Calculated properties

ilmenite-type ZnSiO3 (space group R-3), substitutional Fe on the Zn site (Fe_Zn), 1 in 8 | PBEsol | ΔE_sub: 1.7 eV
MnFe4PtNi2 (space group Cm), (010) slab, 4.1 Å film | LDA (remark: doubtful: it includes the strain energy of another functional's geometry) | surface energy γ: 3.0 J/m2